| crystal | system | method | result |
|---|---|---|---|
| gaseous CF2=CFCH=CH2⁻ | doublet, anion of: 1,1,2-trifluoro-1,3-butadiene | ωB97X-D3(BJ) | Hirshfeld charge summed over the atoms of the CH$_2$ moiety -0.25 e; Hirshfeld charge summed over the atoms of the CH moiety -0.12 e; Hirshfeld charge on each C atom that bears no H -0.10 e; minimum Hirshfeld charge on a single F atom -0.17 e; maximum F partial atomic charge (Hirshfeld) -0.12 e; spin population (Hirshfeld) of the CH$_2$ moiety 0.31 |
| gaseous H2CN⁻ | singlet, anion of: methaniminyl radical | ωB97X-D3(BJ) | Hirshfeld charge summed over the atoms of the CH$_2$ moiety -0.37 e; N partial atomic charge (Hirshfeld) -0.63 e |
| gaseous CH2NMe2⁺ | singlet, cation of: dimethylaminomethyl radical | ωB97X-D3(BJ) | Hirshfeld charge summed over the atoms of the CH$_2$ moiety 0.41 e; N partial atomic charge (Hirshfeld) 0.02 e; sum of Hirshfeld atomic charges within each CH$_3$ group 0.29 e |